First-principles data

Crystal & Symmetry & Case & experiment & Functional & Result \\
\hline
CdCu$_{4}$Th & F$\bar{4}$3m & - & - & r2SCAN & calculated band gap 0.0 eV \\
Y$_{2}$SrPO$_{2}$N$_{3}$ & Fmm2 & - & - & r2SCAN & shear modulus 104 GPa; Young's modulus 256 GPa \\
Ba$_{3}$As$_{2}$S$_{6}$ & R3c & - & - & optB86b-vdW & density 4.15 g/cm³; energy above competing phases 8 meV/atom \\
Nb$_{2}$Ta$_{15}$Hf$_{2}$Bi$_{5}$O$_{54}$ & P1 & - & - & r2SCANh & density 8.52 g/cm³ \\
(110) V$_{5}$S$_{4}$ surface & I4/m & - & - & r2SCAN & adsorption energy of whole N2 in r2SCAN -0.65 eV \\
CaMgHf2O6 & Pmc21 & - & - & r2SCAN & density 7.17 g/cm³; cohesive energy 6.85 eV/atom \\
Ta$_{6}$Fe$_{2}$Ba$_{3}$O$_{21}$ & C2/c & - & - & r2SCAN+U & largest atomic moment 3.94 μB; magnetisation 0.00 T; lead of parallel spins over the best other order -4 meV per magnetic atom \\
CsSi2BO6 & I41/acd & (100) surface & - & r2SCAN & surface energy 0.6 J/m2 \\
AgTi$_{2}$C & R$\bar{3}$m & - & - & r2SCAN & net magnetic moment 0.0 μB/atom \\
(010) Al$_{3}$SbP$_{2}$ surface & Cc & - & - & r2SCAN+rVV10 & ionization energy 5.5 eV \\
silicon carbide (SiC) & Cmc2$_{1}$ & - & SiC (phase not stated): shear modulus = 170 GPa (polycrystal, 298 K), Young's modulus = 480 GPa & r2SCAN & shear modulus 189 GPa; Young's modulus 443 GPa \\
Hf4C3N & Pm-3m & (100) surface & - & r2SCAN & adsorption energy of whole NH3 in r2SCAN -0.93 eV \\
Ba2ZnSF4 & Amm2 & - & - & HSE06 & calculated least direct gap 4.44 eV; calculated band gap with spin-orbit coupling 4.44 eV \\
BaAg2GeS4 & I222 & (100) surface & - & r2SCAN+rVV10 & ionization energy 5.4 eV \\
Ta$_{2}$Ge$_{3}$ & I4/mmm & - & - & r2SCAN & bulk modulus 159 GPa \\
Y3Al3V2O12 & Ia-3d & - & - & HSE06 & calculated band gap 3.2 eV \\
TiHfCa$_{2}$O$_{6}$ & P2$_{1}$/c & - & - & r2SCAN & density 5.61 g/cm³; energy above competing phases 12 meV/atom; cohesive energy 6.76 eV/atom \\
PbO & P4/nmm & - & - & r2SCAN & electronic permittivity by r2SCAN 5.57 \\
Zn2SnSiN4 & Pc & - & - & r2SCAN & formation energy -0.5 eV/atom \\
Mo$_{2}$AgLi$_{5}$Te$_{3}$Se$_{4}$ & P312 & - & - & HSE06 & calculated band gap 0.6 eV \\
(20$\bar{2}$1) Ni$_{6}$Ge$_{2}$B surface & P$\bar{6}$2m & NSP calculation & - & r2SCAN & work function 4.9 eV \\
Ti$_{3}$Sc$_{2}$Ge$_{4}$ & Pnma & - & - & r2SCAN & density 5.58 g/cm³; energy above competing phases -46 meV/atom; cohesive energy 5.04 eV/atom; states at Fermi level 0.48 per eV per atom \\
AlPt$_{2}$Ti$_{4}$N$_{2}$ & P6$_{3}$/mmc & - & - & a learned potential, on a structure that the potential relaxed and DFT didn't & volume by a learned potential, on a structure that it relaxed and DFT didn't 12.95 Å³ per atom; formation energy by a learned potential, on a structure that it relaxed and DFT didn't -1.151 eV per atom; energy above rivals by a learned potential, on a structure that it relaxed and DFT didn't 182 meV per atom \\
Zr$_{10}$Lu$_{9}$N$_{20}$ & R$\bar{3}$m & - & - & r2SCAN & formation energy -1.9 eV/atom \\